Calculated properties

According to DFT (LDA), Br₂Cl₄Cs₂Si in I4/mmm has a me* of 0.61 m₀. According to DFT-PBEsol, MgBe3S2Te2 in Amm2 (remark: doubtful) has a me* of 0.37 m₀. At the DFT-PBEsol level, scandium orthoarsenate in Cmmm shows a me* of 0.32 m₀. According to rMGGAC, ordered Mg₀.₂₅Zn₀.₇₅S₀.₂₅Te₀.₇₅ in Pm has a me* of 0.24 m₀. According to DFT-PBEsol, O₄PbZr in I-4m2 has a me* of 0.53 m₀. According to DFT-HSE06, Br₂ILi in P6₃/mmc has a me* of 0.37 m₀. According to rVV10, BiSbSe₂Te in Cm (remark: doubtful: the gap is so narrow that the bands may be inverted) has a me* of 0.19 m₀. According to DFT-r2SCAN, RbOsF6 in R-3m has a me* of 5.51 m₀. According to rev-vdW-DF2, Hf₃SSe₅ in P3m1 has a me* of 0.51 m₀. At the r2SCAN-L level, Cd₄MgSe₅TeZn in Cm shows a me* of 0.12 m₀. According to r2SCAN-L, Ba₃Lu₂Se₆ in I4/mmm has a me* of 0.86 m₀. According to r2SCAN+D3(BJ)-ATM, ordered SrZr₀.₅Ti₀.₅O₃ in Pm has a me* of 0.70 m₀. At the DFT-r2SCAN level, Al₂As₂InP in Pm (remark: doubtful) shows a me* of 0.33 m₀. At the DFT-PBEsol level, B₅N₄Sb in I-4 (remark: doubtful) shows a me* of 0.34 m₀. At the DFT-HSE06 level, AlBr₃Cs₂F₃Na in Fmm2 shows a me* of 0.45 m₀. According to DFT-r2SCAN, AlGeO₃ in P-31m has a me* of 0.43 m₀. At the HSEsol level, AgCuMgSiTe4 in I-4 shows a me* of 0.16 m₀. According to DFT-PBEsol, AgBO₄Si in I-4 has a me* of 0.49 m₀. At the PBEsol+D3 level, BrClILi₃ in Cc shows a me* of 0.39 m₀. According to DFT-HSE06, SnHf2SiO8 in C2/m has a me* of 0.41 m₀. According to DFT-PBEsol, F₄KSc in P4/mmm (remark: doubtful) has a me* of 3.31 m₀. At the r2SCAN+rVV10 level, CsO₄Rb₂Tc in I-4 (remark: doubtful: it relaxed to a cell whose proportions differ from the given one's by over 8%) shows a me* of 1.57 m₀. According to HLE17, Ca₂Se₄TeZn₃ in R3m has a me* of 0.24 m₀. At the DFT (LDA) level, Pb2MgSSe2 in Imm2 shows a me* of 0.19 m₀. According to DFT-PBEsol, ordered Cd₀.₅Mg₀.₅S₀.₇₅Se₀.₂₅ in Pmm2 has a me* of 0.18 m₀. According to r2SCAN+D4, ordered Cd₀.₂₅Zn₀.₇₅Se₀.₂₅Te₀.₇₅ in Amm2 has a me* of 0.12 m₀. At the LDA+SOC level, LiYSTe in P3m1 shows a me* of 0.80 m₀. At the DFT-r2SCAN level, RbNa2SbO4 in I-42m shows a me* of 0.46 m₀. At the MS1 level, ordered Zn₀.₆Cd₀.₄S₀.₄Te₀.₆ in Cm shows a me* of 0.11 m₀. According to rVV10, ordered InOI₀.₇₅Br₀.₂₅ in Cm has a me* of 0.14 m₀. According to DFT-PBEsol, PbSnSSe in Cm (remark: doubtful) has a me* of 0.19 m₀. At the SG4 level, barium tin tetrafluoride in Amm2 shows a me* of 0.57 m₀.